Nb2 P1 S10 (space group P21212), vacancy on the P sublattice
functional: r2SCAN+rVV10 with HSE06 band edges
remark: further charges may be stable
transition level above valence band (0/-1): 1.12 eV
transition level below conduction band (0/-1): 1.24 eV

YScSe3 (space group C2/m), Zr on Y's site
functional: r2SCAN+rVV10 with HSE06 band edges
transition level above valence band (+1/0): 1.29 eV
transition level below conduction band (+1/0): 0.15 eV

rooseveltite (BiAsO4), Mo dopant on an As site
functional: DFT-HSE06
transition level above valence band (+1/-1): 3.30 eV
transition level below conduction band (+1/-1): 1.52 eV
transition level above valence band (-1/-2): 3.69 eV
transition level below conduction band (-1/-2): 1.13 eV
transition level above valence band (-2/-3): 4.30 eV
transition level below conduction band (-2/-3): 0.52 eV

Ag2 S3 Te1 (space group Cc), antisite Te on the Ag sublattice, site 4a: 0.0 0.28 0.46
functional: DFT-HSE06
transition level above valence band (+3/+1): 0.18 eV
transition level below conduction band (+3/+1): 2.09 eV
transition level above valence band (+1/-1): 1.11 eV
transition level below conduction band (+1/-1): 1.17 eV

Ca1 Hf1 S3 (space group Pnma), Cl dopant on a S site, Wyckoff 4c, x = 0.47, y = 0.25, z = 0.62
functional: r2SCAN with HSE06 band edges
transition level above valence band (+1/0): 2.33 eV
transition level below conduction band (+1/0): 0.01 eV

Li2HPO3·H2O (space group P21/c), N on O's site, site 4e at 0.26 0.14 0.25
functional: r2SCAN+rVV10 with HSE06 band edges
transition level above valence band (+1/-1): 4.25 eV
transition level below conduction band (+1/-1): 3.67 eV

F1 O17 Pr5 Se3 Si2 (space group P-1), native F interstitial
functional: r2SCAN with HSE06 band edges
remark: 4f levels left out
transition level above valence band (+1/-1): 1.50 eV
transition level below conduction band (+1/-1): 4.09 eV

K2NiF4-type Ca2SiO4 (space group I4/mmm), Li dopant on a Ca site
functional: DD-RSH-CAM
remark: further charges may be stable
transition level above valence band (+1/0): 1.43 eV
transition level below conduction band (+1/0): 6.50 eV
transition level above valence band (0/-1): 1.47 eV
transition level below conduction band (0/-1): 6.46 eV